DFT results

C19Cr2Fe3O19Sb2 in P-1, triclinic, uniaxially strained by -1% along [010] by HSE06 => theoretical band gap 2.79 eV
CsBH2F2 in P-4m2, Pmm2 order with 67% unlike pairs by DD-r2SCANH => theoretical band gap 9.24 eV